Relaxed structures from a DFT study of these cases:
- a Si vacancy with added H near the interface of amorphous SiO2 on amorphous InGaZnO4
- a Si vacancy near the interface of amorphous SiO2 on amorphous InGaZnO4

They can include metastable forms and reference structures, such as a clean host or a free molecule. Learned potentials proposed many of the starting structures, and made any amorphous part.

A periodic cell (Ga20In20O150Si34Zn20), relaxed in r2SCAN:
244
Lattice="11 0 0 0 11 0 0 0 26.3236" pbc="T T T"
Si 9.299 10.07 0.101
O 4.756 10.284 0.054
O 7.608 9.95 0.179
O 9.738 0.542 0.445
O 6.726 1.888 0.408
O 1.548 7.476 0.505
O 4.642 3.726 0.56
Zn 0.442 5.79 0.6
Ga 6.283 0.154 0.732
Zn 8.84 2.149 0.653
O 2.168 2.513 0.735
O 2.098 10.432 0.808
In 5.398 5.774 0.894
O 9.53 6.027 0.993
O 6.62 7.456 1.157
O 9.993 9.023 1.158
In 8.612 7.572 1.906
Ga 0.933 8.727 1.894
Zn 3.009 3.884 1.99
In 1.907 1.014 2.202
O 9.038 3.269 2.202
O 1.075 4.752 2.204
O 6.08 10.791 2.496
O 4.33 5.407 2.674
Zn 4.651 9.379 2.709
O 2.731 8.46 2.822
Ga 10.693 3.641 2.871
O 10.981 7.483 3.08
O 0.746 10.248 3.136
O 6.02 2.872 3.174
O 0.428 2.023 3.284
O 3.534 10.938 3.302
O 3.144 2.542 3.443
Zn 7.876 2.52 3.516
Zn 3.69 6.998 3.737
O 8.181 8.562 3.685
Ga 5.59 4.542 3.801
O 7.055 5.662 3.935
Zn 0.838 5.929 3.919
Zn 7.424 10.307 3.886
In 5.052 1.221 3.997
Ga 2.272 9.852 4.135
O 8.572 0.849 4.258
O 5.157 8.224 4.257
O 10.385 4.562 4.51
In 10.668 0.641 4.658
In 9.998 8.213 4.778
Zn 6.852 7.427 4.897
O 2.452 6.172 4.955
Ga 2.603 2.243 5.194
O 6.162 10.894 5.276
O 1.783 0.591 5.366
In 8.435 4.981 5.41
O 4.806 4.629 5.467
O 7.331 3.19 5.578
O 2.692 9.043 5.699
O 10.607 9.871 5.768
O 4.318 1.937 5.903
O 8.641 7.005 5.89
Zn 5.034 9.328 5.964
O 0.236 7.058 6.109
O 1.901 3.61 6.25
O 10.157 1.896 6.311
Zn 10.917 3.689 6.332
Ga 3.195 5.014 6.311
In 7.969 1.282 6.375
Ga 1.945 7.563 6.522
Ga 5.668 3.542 6.749
O 6.225 7.943 6.936
In 2.023 10.527 7.23
O 9.505 4.812 7.31
O 3.083 6.44 7.462
Ga 10.031 6.683 7.499
O 8.189 10.518 7.454
O 6.183 1.863 7.613
Zn 10.063 9.866 7.637
O 4.281 10.164 7.575
Ga 4.555 0.987 7.653
O 6.633 4.946 7.67
O 4.035 3.944 7.924
Ga 7.529 8.848 7.862
O 2.779 1.307 8.101
O 1.633 8.668 8.184
O 9.238 8.169 8.324
Zn 10.412 1.701 8.352
O 8.542 2.254 8.44
Zn 5.67 6.65 8.401
O 0.346 0.027 8.462
Ga 2.453 3.038 8.497
Ga 7.997 4.051 8.609
O 0.612 3.286 8.751
O 0.398 6.215 8.766
Ga 6.879 1.474 9.415
In 2.316 6.999 9.411
Ga 10.8 4.724 9.611
O 4.363 7.686 9.564
O 6.86 9.059 9.582
O 5.07 0.743 9.653
In 4.783 9.667 9.746
O 6.689 3.322 9.927
Zn 4.9 4.148 9.89
O 8.97 4.951 9.931
Zn 1.021 9.756 9.976
O 3.194 3.04 10.268
O 6.251 6.12 10.449
O 3.503 5.607 10.628
O 7.757 0.637 10.79
In 8.485 9.552 10.783
O 2.89 10.253 10.821
O 10.399 10.32 10.901
O 1.376 8.047 11.07
In 3.398 1.227 11.21
Ga 7.916 5.862 11.2
O 0.551 4.98 11.284
O 9.734 2.476 11.444
Ga 4.779 6.8 11.389
Zn 2.374 4.282 11.499
O 8.906 7.361 11.672
Ga 10.607 0.889 11.884
In 7.671 2.654 11.867
O 1.327 1.595 12.035
O 5.619 2.217 12.056
O 4.705 8.634 12.096
In 0.193 6.869 12.35
Zn 10.583 3.793 12.546
O 7.584 4.682 12.588
O 7.333 9.757 12.59
In 2.596 8.948 12.685
O 4.644 5.882 13.176
O 2.2 6.876 13.344
O 3.673 1.361 13.358
O 2.508 4.202 13.406
O 9.857 10.978 13.43
Si 5.231 1.863 13.584
O 10.357 5.4 13.635
Ga 5.431 9.604 13.56
Zn 8.592 7.593 13.654
O 10.4 8.322 13.697
O 7.147 8.865 13.818
O 1.309 10.136 13.792
Zn 7.901 0.202 13.876
Si 3.147 5.649 13.884
O 5.925 0.386 13.959
O 8.253 2.077 13.951
In 1.879 2.15 14.055
O 10.852 2.673 14.14
Si 10.782 9.827 14.165
In 6.415 5.002 14.368
O 5.553 3.097 14.548
O 3.912 9.314 14.559
O 8.277 6.255 14.935
Si 9.466 2.484 14.952
Si 9.62 5.375 15.093
O 9.031 3.927 15.537
O 3.202 5.588 15.491
O 5.653 6.506 15.612
O 10.283 9.93 15.725
O 2.084 2.036 16.036
O 9.725 1.471 16.18
O 10.729 5.787 16.185
Si 3.912 9.664 16.165
O 5.284 10.483 16.392
O 7.828 10.783 16.43
O 2.632 10.511 16.632
Si 9.446 10.952 16.652
O 6.396 6.968 16.808
O 4.3 3.713 17.009
Si 3.387 5.046 17.002
O 4.039 8.346 17.055
Si 6.45 0.16 17.248
Si 2.375 1.019 17.216
O 6.186 1.758 17.328
O 1.866 4.821 17.554
Si 0.386 5.486 17.619
Si 5.094 7.337 17.754
Si 4.872 2.524 17.931
O 4.166 6.039 18.029
O 3.694 1.429 18.088
O 9.839 10.735 18.192
O 1.15 0.98 18.266
O 0.491 6.953 18.299
O 10.42 4.525 18.504
O 6.508 10.545 18.743
Si 10.805 0.697 19.081
O 5.771 8.019 19.091
O 9.938 2.042 19.336
O 5.329 3.116 19.372
O 2.553 8.044 19.583
Si 1.108 7.33 19.724
Si 10.244 3.557 19.783
Si 5.866 9.501 19.796
O 4.331 9.871 20.189
O 3.082 3.952 20.43
O 0.176 -0.001 20.48
O 0.139 8.361 20.508
Si 4.672 3.832 20.648
O 1.305 5.983 20.582
O 0.599 3.48 20.653
O 9.058 4.113 20.758
O 5.218 5.348 20.841
Si 3.308 8.793 20.806
Si 1.732 4.521 21.084
O 6.665 9.616 21.197
Si 0.585 9.695 21.325
O 2.176 9.594 21.642
O 4.055 7.657 21.71
O 4.966 2.979 21.99
Si 4.991 6.384 22.059
Si 8.796 3.923 22.34
O 6.468 6.895 22.428
O 7.529 2.967 22.587
O 1.887 4.654 22.684
O 10.841 9.752 22.738
Si 6.728 10.28 22.699
O 6.053 0.756 22.759
O 8.9 7.974 22.854
Si 6.08 2.35 22.971
O 10.149 3.388 23.038
O 8.317 10.533 22.983
O 8.504 5.354 23.114
O 4.335 5.542 23.305
Si 7.828 6.847 23.255
Si 9.418 9.431 23.388
O 6.088 9.322 23.812
Si 2.885 5.044 23.88
O 5.716 2.758 24.505
Si 10.572 3.409 24.609
O 2.332 6.35 24.684
O 0.744 2.323 24.837
O 2.957 3.699 24.795
O 7.556 6.927 24.859
O 9.65 9.433 24.977
O 3.003 0.919 25.135
O 2.832 9.08 25.07
O 10.912 4.904 25.192
Si 2.253 2.363 25.442
O 9.144 3.143 25.367
In 8.701 5.247 25.634
In 6.164 8.45 25.64
Si 2.74 7.562 25.686
Si 3.152 10.466 25.898
Si 5.928 3.173 26.058
O 6.843 4.531 26.218
O 4.295 7.25 26.155

A periodic cell (Ga20In20O150Si34Zn20, charge +1, net moment 1 μB), relaxed in r2SCAN:
244
Lattice="11 0 0 0 11 0 0 0 26.3236" pbc="T T T"
O 4.768 10.323 0.046
Si 9.325 10.107 0.085
O 7.63 9.995 0.159
O 9.773 0.577 0.425
O 6.734 1.922 0.44
O 1.552 7.515 0.517
Zn 8.856 2.173 0.614
O 4.643 3.777 0.591
Zn 0.459 5.818 0.564
Ga 6.293 0.181 0.737
O 2.164 2.547 0.731
O 2.122 10.463 0.833
In 5.4 5.83 0.917
O 9.554 6.069 0.972
O 6.633 7.505 1.145
O 10.008 9.067 1.159
In 8.627 7.601 1.885
Ga 0.922 8.759 1.897
Zn 3.018 3.912 1.984
In 1.93 1.049 2.201
O 9.066 3.303 2.155
O 1.091 4.788 2.184
O 6.065 10.808 2.501
O 4.318 5.453 2.688
Zn 4.641 9.408 2.716
Ga 10.71 3.669 2.84
O 2.73 8.49 2.836
O 10.968 7.534 3.093
O 6 2.888 3.166
O 0.732 10.267 3.173
O 0.465 2.064 3.301
O 3.16 2.551 3.439
Zn 7.866 2.582 3.444
O 3.535 10.963 3.358
O 8.155 8.573 3.655
Ga 5.582 4.562 3.787
Zn 3.686 7.029 3.756
Zn 7.472 10.348 3.825
O 7.04 5.686 3.907
Zn 0.832 5.969 3.874
In 5.063 1.247 4.038
Ga 2.27 9.869 4.149
O 8.556 0.924 4.175
O 5.146 8.268 4.293
O 10.368 4.618 4.457
In 10.634 0.659 4.616
In 9.961 8.254 4.782
Zn 6.864 7.459 4.861
O 2.421 6.201 4.963
Ga 2.542 2.216 5.16
O 6.265 10.942 5.295
O 1.703 0.575 5.428
O 4.804 4.619 5.45
In 8.419 4.98 5.379
O 7.319 3.207 5.565
O 2.625 9.076 5.726
O 10.076 10.013 5.779
O 4.213 1.838 5.942
O 8.628 6.988 5.865
Zn 5.116 9.398 5.966
O 1.837 3.615 6.147
O 0.22 7.175 6.126
O 10.136 1.936 6.245
Zn 10.887 3.731 6.233
In 7.954 1.259 6.316
Ga 3.16 4.972 6.263
Ga 1.963 7.556 6.511
Ga 5.665 3.557 6.764
O 6.238 8.014 6.963
O 9.512 4.816 7.294
In 2.077 10.549 7.287
O 3.178 6.457 7.418
Ga 9.989 6.709 7.464
O 6.188 1.903 7.582
O 4.274 10.182 7.562
Ga 4.591 1.004 7.723
O 6.604 4.931 7.71
Zn 9.911 9.983 7.709
O 3.97 3.97 7.796
O 7.908 10.697 7.884
Zn 5.365 6.532 8.035
Ga 7.468 8.839 8.06
Zn 10.52 1.773 8.238
O 1.68 8.662 8.22
O 9.214 8.219 8.276
O 0.344 0.036 8.411
O 2.832 1.304 8.397
O 8.631 2.221 8.379
Ga 2.541 3.123 8.565
Ga 7.992 3.993 8.612
O 0.387 6.236 8.726
O 0.701 3.309 8.792
Ga 7.127 1.184 9.261
In 2.3 6.991 9.406
O 4.458 7.556 9.483
Ga 10.793 4.744 9.578
O 5.202 0.644 9.653
In 4.795 9.575 9.71
O 6.851 8.901 9.806
O 6.87 3.069 9.922
O 8.953 4.972 9.898
Zn 0.907 9.611 9.912
O 3.346 3.132 10.344
Zn 5.197 3.854 10.446
O 2.879 10.103 10.706
O 6.144 5.686 10.761
O 3.259 5.78 10.816
O 10.298 10.239 10.786
O 7.74 0.504 10.923
In 3.13 1.123 10.851
O 1.343 8.031 11.109
In 8.387 9.445 11.113
O 9.776 2.453 11.331
O 0.506 4.955 11.275
Ga 7.931 5.771 11.261
Ga 4.751 6.75 11.288
Zn 2.329 4.284 11.552
Ga 10.558 0.826 11.714
O 8.822 7.32 11.731
In 7.772 2.465 11.811
O 1.268 1.539 11.856
O 4.731 8.536 12.001
O 5.664 2.733 12.223
In 0.237 6.838 12.394
Zn 10.482 3.809 12.518
O 7.825 4.517 12.642
In 2.62 8.932 12.653
O 3.613 1.26 12.984
O 4.658 5.784 13.262
O 7.425 9.253 13.268
Ga 5.59 9.503 13.345
O 9.857 10.969 13.3
O 5.954 0.333 13.416
Si 5.099 1.735 13.419
O 2.238 6.889 13.445
O 2.495 4.179 13.475
O 10.37 5.419 13.62
O 10.474 8.387 13.626
Zn 8.578 7.751 13.73
O 1.375 10.234 13.732
In 6.127 4.355 13.836
In 1.844 2.013 13.902
Zn 7.909 0.099 13.954
O 8.2 2.008 13.997
O 10.823 2.627 14.047
Si 3.14 5.622 13.953
Si 10.838 9.89 14.08
O 4.109 9.275 14.456
O 5.258 2.684 14.698
Si 9.454 2.535 14.917
Si 9.685 5.469 15.104
O 8.557 6.587 15.145
O 9.028 4.007 15.423
O 3.354 5.629 15.562
O 10.349 10.045 15.639
O 2.186 2.015 15.872
O 6.508 5.232 15.874
O 6.075 6.439 15.921
Si 4.07 9.729 16.037
O 10.91 5.672 16.143
O 9.748 1.569 16.181
O 5.401 10.636 16.188
O 7.894 10.822 16.38
O 2.756 10.52 16.489
Si 9.518 0.031 16.609
O 4.248 8.454 16.997
Si 2.461 1.026 17.083
O 4.407 3.791 17.109
Si 3.418 5.055 17.073
Si 6.511 0.218 17.198
O 6.485 7.024 17.167
O 6.292 1.808 17.382
O 1.924 4.76 17.61
Si 0.459 5.477 17.624
O 3.765 1.435 17.98
Si 4.946 2.538 17.963
Si 5.04 7.447 17.953
O 1.222 0.973 18.117
O 4.127 6.139 18.074
O 9.902 10.775 18.142
O 0.622 6.971 18.242
O 10.44 4.598 18.526
O 6.462 10.511 18.652
Si 10.908 0.731 19.003
O 10.057 2.079 19.273
O 5.702 8.085 19.278
O 5.344 3.064 19.445
O 2.625 8.15 19.562
Si 1.193 7.383 19.68
Si 10.269 3.592 19.777
Si 5.858 9.624 19.862
O 4.337 9.995 20.285
O 0.301 0.032 20.392
O 3.089 3.935 20.431
O 0.188 8.393 20.448
O 1.424 6.047 20.543
O 0.602 3.567 20.677
Si 4.673 3.834 20.687
O 9.039 4.081 20.728
O 5.193 5.367 20.842
Si 3.331 8.861 20.849
Si 1.767 4.574 21.084
O 6.721 9.78 21.205
Si 0.602 9.728 21.285
O 4.069 7.7 21.719
O 2.172 9.603 21.688
O 4.949 3.027 22.055
Si 5.001 6.419 22.06
Si 8.797 3.951 22.322
O 6.487 6.934 22.383
O 7.52 3.018 22.602
O 1.919 4.725 22.679
O 10.798 9.827 22.658
O 6.04 0.817 22.844
O 8.89 8.036 22.843
Si 6.734 10.357 22.75
Si 6.08 2.412 23.026
O 10.153 3.417 23.015
O 8.529 5.403 23.061
O 8.312 10.604 23.068
Si 7.839 6.883 23.228
O 4.359 5.597 23.326
Si 9.422 9.482 23.388
O 6.075 9.34 23.794
Si 2.907 5.088 23.892
O 5.733 2.839 24.553
Si 10.573 3.446 24.586
O 2.344 6.383 24.707
O 0.746 2.363 24.825
O 2.967 3.734 24.794
O 7.551 6.942 24.832
O 9.705 9.457 24.97
O 3 0.953 25.14
O 2.829 9.12 25.079
O 10.911 4.941 25.168
O 9.138 3.183 25.337
Si 2.253 2.4 25.437
In 8.701 5.279 25.628
In 6.172 8.483 25.629
Si 2.746 7.604 25.7
Si 3.161 10.503 25.904
Si 5.94 3.222 26.111
O 4.3 7.3 26.171
O 6.864 4.57 26.292

A periodic cell (Ga20In20O150Si34Zn20, charge +1, net moment 1 μB), relaxed in r2SCAN:
244
Lattice="11 0 0 0 11 0 0 0 26.3236" pbc="T T T"
O 4.738 10.326 0.048
Si 9.295 10.098 0.093
O 7.6 9.989 0.156
O 9.742 0.57 0.425
O 6.707 1.922 0.431
O 1.527 7.514 0.517
Zn 8.832 2.169 0.608
O 4.613 3.774 0.581
Zn 0.436 5.813 0.554
Ga 6.27 0.181 0.729
O 2.137 2.533 0.716
O 2.099 10.45 0.826
In 5.373 5.827 0.913
O 9.531 6.065 0.963
O 6.599 7.507 1.149
O 9.979 9.062 1.169
In 8.599 7.59 1.88
Ga 0.916 8.747 1.902
Zn 3.008 3.895 1.971
O 9.063 3.3 2.143
In 1.938 1.035 2.195
O 1.093 4.78 2.164
O 6.068 10.797 2.493
O 4.313 5.44 2.69
Zn 4.647 9.386 2.707
Ga 10.714 3.655 2.818
O 2.732 8.473 2.837
O 10.978 7.513 3.091
O 6.007 2.878 3.157
O 0.738 10.247 3.176
O 0.467 2.05 3.282
O 3.543 10.943 3.347
O 3.167 2.528 3.42
Zn 7.874 2.573 3.442
O 8.156 8.553 3.657
Ga 5.583 4.548 3.781
Zn 3.69 7.016 3.762
Zn 7.486 10.332 3.806
O 7.041 5.675 3.9
Zn 0.855 5.952 3.863
In 5.076 1.228 4.021
O 8.572 0.909 4.151
Ga 2.282 9.854 4.152
O 5.152 8.254 4.284
O 10.377 4.612 4.428
In 10.651 0.637 4.597
In 9.975 8.231 4.777
Zn 6.872 7.443 4.864
O 2.43 6.189 4.977
Ga 2.56 2.192 5.149
O 6.283 10.924 5.278
O 1.723 0.549 5.418
O 4.812 4.594 5.447
In 8.431 4.969 5.357
O 7.344 3.181 5.552
O 2.644 9.061 5.733
O 10.062 9.999 5.76
O 4.234 1.817 5.925
O 8.652 6.971 5.866
Zn 5.134 9.385 5.953
O 1.845 3.603 6.098
O 0.248 7.192 6.146
O 10.174 1.907 6.229
Zn 10.906 3.703 6.184
In 7.986 1.224 6.287
Ga 3.169 4.939 6.269
Ga 2 7.534 6.524
Ga 5.679 3.527 6.752
O 6.258 7.98 6.93
O 9.549 4.787 7.242
In 2.104 10.53 7.291
O 3.228 6.435 7.422
Ga 10.029 6.672 7.465
O 6.209 1.862 7.56
O 4.317 10.152 7.567
Ga 4.607 0.977 7.711
O 6.633 4.907 7.675
Zn 9.937 9.952 7.688
O 3.981 3.931 7.79
O 7.929 10.657 7.85
Zn 5.375 6.508 8.006
Ga 7.497 8.797 8.02
Zn 10.566 1.747 8.23
O 8.668 2.179 8.334
O 9.247 8.185 8.28
O 1.749 8.642 8.254
O 2.865 1.266 8.383
O 0.363 10.995 8.409
Ga 8.041 3.956 8.537
Ga 2.602 3.067 8.626
O 0.457 6.193 8.715
O 0.763 3.264 8.824
Ga 7.151 1.155 9.208
In 2.362 6.961 9.43
O 4.515 7.53 9.499
Ga 10.88 4.71 9.59
O 5.225 0.629 9.667
In 4.843 9.554 9.714
O 9.035 4.926 9.803
O 6.89 8.856 9.767
O 6.92 3.051 9.862
Zn 0.97 9.58 9.925
O 3.407 3.093 10.391
Zn 5.278 3.826 10.518
O 7.782 0.454 10.847
O 3.351 5.749 10.834
O 6.234 5.658 10.779
O 2.957 10.092 10.772
O 10.39 10.193 10.845
In 3.297 1.101 10.998
In 8.457 9.41 11.024
Ga 8.039 5.732 11.148
O 1.386 7.985 11.133
O 9.911 2.352 11.319
O 0.526 4.934 11.323
Ga 4.848 6.739 11.303
Zn 2.369 4.285 11.561
In 7.877 2.397 11.702
O 8.906 7.265 11.668
Ga 10.703 0.758 11.801
O 1.415 1.43 11.986
O 4.814 8.51 12.048
O 5.824 2.721 12.204
Zn 10.393 3.817 12.518
O 8.098 4.418 12.478
In 0.284 6.818 12.457
In 2.693 8.886 12.668
O 3.765 1.422 13.13
O 7.497 9.283 13.071
O 4.849 5.777 13.266
O 2.361 6.85 13.425
Ga 5.651 9.503 13.411
O 9.956 10.901 13.364
O 6.03 0.37 13.54
Si 5.291 1.859 13.496
O 2.632 4.195 13.478
Zn 8.45 7.662 13.624
O 10.446 5.394 13.736
O 10.335 8.237 13.738
Zn 7.999 0.076 13.802
O 1.351 9.955 13.832
O 8.311 1.965 13.909
In 6.541 4.548 13.898
Si 3.317 5.62 13.932
In 1.948 2.149 13.956
O 10.894 2.642 14.037
Si 10.805 9.733 14.168
O 4.076 9.392 14.441
O 5.566 2.906 14.701
O 8.073 6.092 14.697
Si 9.533 2.429 14.885
Si 9.511 5.364 15.058
O 6.496 8.2 15.144
O 9.04 3.866 15.462
O 3.519 5.675 15.536
O 5.927 7.185 15.65
O 10.237 9.892 15.704
O 2.198 2.144 15.939
Si 3.991 9.82 16.028
O 9.823 1.45 16.128
O 5.321 10.71 16.242
O 10.394 5.955 16.271
O 2.674 10.621 16.463
O 7.843 10.853 16.47
Si 9.472 10.96 16.643
Si 3.327 5.118 17.038
O 4.106 8.541 17.006
Si 2.417 1.103 17.118
O 6.294 7.076 17.058
Si 6.452 0.263 17.242
O 4.279 3.83 17.185
O 1.737 4.93 17.321
O 6.226 1.858 17.417
Si 0.272 5.61 17.582
Si 4.888 7.498 17.935
O 3.715 1.46 18.046
Si 4.88 2.58 18.008
O 1.167 1.045 18.133
O 3.954 6.204 18.093
O 9.886 10.765 18.179
O 0.522 7.056 18.266
O 10.396 4.629 18.525
O 6.384 10.547 18.693
Si 10.863 0.762 19.019
O 9.992 2.105 19.268
O 5.585 8.101 19.264
O 5.316 3.108 19.475
O 2.552 8.186 19.602
Si 1.117 7.426 19.707
Si 10.222 3.617 19.771
Si 5.782 9.63 19.876
O 4.273 10.018 20.328
O 0.28 0.079 20.411
O 3.038 3.982 20.403
O 1.339 6.066 20.533
O 0.123 8.434 20.49
O 0.558 3.579 20.667
Si 4.618 3.873 20.702
O 8.996 4.112 20.725
O 5.14 5.403 20.859
Si 3.267 8.884 20.891
Si 1.713 4.6 21.074
O 6.66 9.753 21.216
Si 0.55 9.774 21.313
O 2.113 9.626 21.735
O 4.008 7.718 21.753
O 4.876 3.057 22.069
Si 4.953 6.445 22.084
Si 8.746 3.962 22.316
O 6.442 6.956 22.401
O 7.461 3.034 22.578
O 1.886 4.744 22.667
O 10.729 9.888 22.673
O 5.981 0.828 22.806
O 8.852 8.047 22.841
Si 6.666 10.359 22.751
Si 6.024 2.422 23.012
O 10.101 3.418 23.005
O 8.484 5.411 23.064
O 8.238 10.605 23.092
Si 7.802 6.895 23.233
O 4.323 5.608 23.345
Si 9.365 9.497 23.398
O 5.995 9.361 23.806
Si 2.869 5.088 23.892
O 5.697 2.83 24.547
Si 10.533 3.439 24.575
O 2.301 6.375 24.715
O 0.708 2.357 24.809
O 2.926 3.724 24.779
O 7.523 6.954 24.837
O 9.666 9.447 24.976
O 2.963 0.941 25.124
O 2.805 9.112 25.072
O 10.876 4.933 25.157
O 9.1 3.177 25.327
Si 2.215 2.388 25.424
In 8.673 5.278 25.622
In 6.137 8.486 25.631
Si 2.718 7.599 25.699
Si 3.134 10.497 25.895
Si 5.911 3.219 26.102
O 4.271 7.293 26.166
O 6.832 4.571 26.278

A periodic cell (Ga20In20O150Si34Zn20, charge +1, net moment 1 μB), relaxed in r2SCAN:
244
Lattice="11 0 0 0 11 0 0 0 26.3236" pbc="T T T"
O 4.738 10.346 0.007
Si 9.279 10.112 0.072
O 7.586 10.005 0.152
O 9.733 0.584 0.388
O 6.697 1.937 0.421
Zn 0.425 5.832 0.535
O 1.518 7.535 0.504
Zn 8.822 2.183 0.585
O 4.604 3.788 0.561
Ga 6.253 0.196 0.717
O 2.13 2.562 0.7
O 2.105 10.481 0.814
In 5.363 5.841 0.89
O 9.521 6.08 0.948
O 6.604 7.51 1.114
O 9.969 9.08 1.151
In 8.592 7.607 1.869
Ga 0.893 8.763 1.893
Zn 2.989 3.919 1.959
O 9.039 3.309 2.128
In 1.915 1.061 2.18
O 1.066 4.799 2.154
O 6.034 10.813 2.481
O 4.291 5.46 2.669
Zn 4.613 9.411 2.708
Ga 10.686 3.675 2.807
O 2.703 8.496 2.831
O 5.978 2.895 3.147
O 10.946 7.535 3.083
O 0.713 10.273 3.157
O 0.441 2.07 3.271
O 3.513 10.967 3.348
O 3.138 2.555 3.414
Zn 7.845 2.587 3.424
O 8.13 8.572 3.642
Zn 3.661 7.033 3.747
Ga 5.553 4.567 3.768
Zn 7.452 10.349 3.796
O 7.012 5.69 3.89
Zn 0.82 5.969 3.851
In 5.047 1.25 4.018
O 8.54 0.925 4.144
Ga 2.247 9.879 4.145
O 5.121 8.271 4.28
O 10.344 4.628 4.42
In 10.62 0.658 4.586
In 9.94 8.247 4.774
Zn 6.841 7.46 4.851
O 2.398 6.206 4.959
Ga 2.528 2.216 5.142
O 6.251 10.941 5.27
O 1.69 0.574 5.412
O 4.78 4.617 5.435
In 8.394 4.984 5.354
O 7.307 3.197 5.543
O 2.597 9.081 5.725
O 10.052 10.015 5.755
O 4.203 1.845 5.921
O 8.61 6.988 5.854
Zn 5.105 9.403 5.952
O 1.813 3.62 6.108
O 0.207 7.192 6.136
O 10.139 1.928 6.22
Zn 10.871 3.726 6.179
In 7.95 1.246 6.284
Ga 3.137 4.964 6.257
Ga 1.955 7.553 6.512
Ga 5.646 3.545 6.741
O 6.221 8.003 6.936
O 9.509 4.806 7.243
In 2.06 10.551 7.285
O 3.173 6.452 7.414
Ga 9.987 6.69 7.463
O 6.174 1.882 7.558
O 4.269 10.179 7.555
Ga 4.568 1.003 7.71
O 6.601 4.921 7.67
Zn 9.897 9.972 7.684
O 3.951 3.959 7.783
O 7.895 10.679 7.848
Zn 5.351 6.52 8.008
Ga 7.458 8.821 8.029
Zn 10.529 1.771 8.221
O 1.693 8.665 8.244
O 8.633 2.198 8.331
O 9.207 8.204 8.27
O 0.322 0.019 8.408
O 2.82 1.297 8.377
Ga 8.004 3.974 8.548
Ga 2.553 3.104 8.6
O 0.406 6.217 8.724
O 0.714 3.293 8.827
Ga 7.115 1.178 9.213
In 2.309 6.989 9.418
O 4.463 7.551 9.474
Ga 10.831 4.737 9.602
O 5.176 0.652 9.658
In 4.79 9.576 9.701
O 8.987 4.959 9.818
O 6.843 8.889 9.773
O 6.891 3.063 9.868
Zn 0.912 9.608 9.924
O 3.351 3.133 10.371
Zn 5.236 3.845 10.49
O 6.172 5.683 10.726
O 2.886 10.122 10.744
O 10.323 10.214 10.841
O 7.72 0.466 10.861
O 3.278 5.802 10.853
In 3.217 1.135 10.955
O 1.331 8.009 11.136
In 8.392 9.437 11.063
Ga 7.965 5.754 11.156
O 9.826 2.377 11.345
O 0.478 4.953 11.34
Ga 4.801 6.767 11.277
Zn 2.33 4.306 11.565
O 8.781 7.317 11.684
Ga 10.621 0.778 11.8
In 7.795 2.403 11.751
O 1.338 1.453 11.967
O 4.772 8.579 11.972
O 5.742 2.775 12.169
Zn 10.326 3.845 12.52
O 8.001 4.452 12.5
In 0.279 6.829 12.487
In 2.654 8.909 12.642
O 3.703 1.447 13.087
O 4.806 5.834 13.245
O 7.4 9.279 13.265
Ga 5.583 9.617 13.315
O 2.315 6.877 13.447
O 9.888 10.908 13.368
O 5.992 0.449 13.474
Si 5.217 1.92 13.456
O 2.594 4.215 13.485
Zn 8.422 7.67 13.644
O 10.329 5.441 13.722
O 10.309 8.261 13.736
O 1.327 9.994 13.804
O 8.284 1.97 13.943
In 1.892 2.136 13.941
Si 3.287 5.645 13.929
Zn 7.928 0.08 14
In 6.477 4.631 13.961
O 10.863 2.712 14.059
Si 10.783 9.762 14.152
O 4.111 9.332 14.411
O 5.498 2.951 14.672
O 7.974 6.144 14.745
Si 9.502 2.47 14.902
Si 9.422 5.401 15.064
O 8.968 3.899 15.467
O 3.534 5.674 15.525
O 10.274 9.937 15.707
O 2.199 1.847 15.887
Si 4.124 9.677 16.022
O 9.843 1.503 16.145
O 5.367 10.704 16.152
O 10.333 5.987 16.258
O 7.86 10.92 16.361
Si 9.491 0.002 16.629
O 2.789 10.357 16.6
O 4.515 8.359 16.845
O 7.925 8.101 16.89
Si 3.296 5.115 17.021
Si 2.455 0.884 17.12
Si 6.461 0.278 17.18
O 4.165 3.77 17.17
O 1.691 4.949 17.253
O 6.324 6.385 17.275
O 6.199 1.863 17.366
O 7.75 7.091 17.55
Si 0.234 5.629 17.552
Si 5.088 7.293 17.909
O 3.727 1.367 18.028
Si 4.834 2.544 17.977
O 1.192 0.844 18.128
O 3.917 6.187 18.088
O 0.482 7.072 18.238
O 9.82 10.773 18.177
O 10.374 4.644 18.502
O 6.436 10.528 18.612
Si 10.861 0.718 19.012
O 10.06 2.109 19.205
O 5.691 8.073 19.206
O 5.281 3.079 19.438
O 2.534 8.212 19.519
Si 10.227 3.616 19.74
Si 1.117 7.436 19.665
Si 5.822 9.607 19.798
O 4.303 9.997 20.211
O 0.209 0.067 20.436
O 3.033 3.966 20.407
O 1.373 6.073 20.475
O 0.13 8.423 20.483
O 0.55 3.605 20.65
Si 4.616 3.857 20.675
O 8.986 4.071 20.691
O 5.146 5.386 20.815
Si 3.28 8.892 20.796
Si 1.713 4.616 21.055
O 6.669 9.77 21.157
Si 0.562 9.76 21.308
O 4.014 7.719 21.657
O 2.146 9.652 21.659
O 4.89 3.05 22.044
Si 4.95 6.448 22.023
Si 8.745 3.957 22.288
O 6.437 6.96 22.351
O 7.468 3.027 22.571
O 1.862 4.782 22.648
O 10.784 9.832 22.698
Si 6.697 10.36 22.697
O 6 0.822 22.787
O 8.853 8.042 22.809
Si 6.031 2.416 22.995
O 10.103 3.431 22.985
O 8.477 5.414 23.011
O 8.278 10.607 23.011
Si 7.793 6.895 23.19
O 4.306 5.633 23.293
Si 9.378 9.485 23.371
O 6.048 9.354 23.761
Si 2.859 5.117 23.864
O 5.691 2.828 24.529
Si 10.528 3.463 24.556
O 2.301 6.402 24.698
O 0.704 2.384 24.795
O 2.921 3.753 24.752
O 7.508 6.949 24.795
O 9.626 9.444 24.958
O 2.958 0.97 25.106
O 10.866 4.96 25.135
O 2.792 9.137 25.057
O 9.096 3.2 25.311
Si 2.212 2.418 25.406
In 8.661 5.298 25.604
In 6.141 8.5 25.601
Si 2.71 7.625 25.685
Si 3.129 10.524 25.875
Si 5.902 3.229 26.082
O 4.265 7.32 26.152
O 6.821 4.582 26.254
